[harmonic transition-state theory on rev-vdW-DF2] dissociation of adsorbed CH2C(C)CH into adsorbed CH2CC and CH on the Al-terminated RuAl(100) surface (remark: this method missed its lab check on barriers): lg(k_fwd/s⁻¹) at 200 °C = 1.2, lg(k_fwd/s⁻¹) at 300 °C = 3.5, lg(k_fwd/s⁻¹) at 400 °C = 5.1, log10 of the site-normalized backward rate constant in s⁻¹ at unit coverages, 300 °C = 3.8
[harmonic transition-state theory on optB88-vdW//rev-vdW-DF2] elementary step Rh(CH3NC(CH3)NCH2)(ads) → Rh(ads) + CH3NC(CH3)NCH2(ads) on the Rh(111) surface (remark: the same calculation in rev-vdW-DF2 missed its lab check on barriers): lg(k_fwd/s⁻¹) at 200 °C = 10.5, lg(k_fwd/s⁻¹) at 300 °C = 11.1, lg(k_fwd/s⁻¹) at 400 °C = 11.4, log10 of the site-normalized backward rate constant in s⁻¹ at unit coverages, 300 °C = 9.7